Calculated properties

MoO$_{2}$I$_{2}$(g) + 3 HCOOH(g) → Mo(s) + 3 CO$_{2}$(g) + 2 H$_{2}$O(g) + 2 HI(g)
functional: ωB97M(2) with measured sublimation enthalpies
remark: the same calculation in ωB97M-V missed its lab check
reaction enthalpy ΔH at T = 298 K: -0.45 eV